Computed values

compound  space group  method  result
tetragonal LaFeGe3  I4mm  r²SCAN  density 7.13 g/cm³; energy above competing phases 32 meV/atom; cohesive energy 4.49 eV/atom; states at Fermi level 0.32 per eV per atom
monoclinic Mn2FeAl4  C2/m  r²SCAN  largest atomic moment 3.10 μB; magnetisation 0.00 T; size of the spin polarisation at Fermi level 0.00 %; lead of parallel spins over the best other order -49 meV per magnetic atom
(001)-oriented tetragonal ScZn12 surface  I4/mmm  r²SCAN  surface energy 1.19 J/m²
(211)-oriented tetragonal Hg2GeSiSb4 surface  I-4  r2SCAN+rVV10  surface energy 0.55 J/m²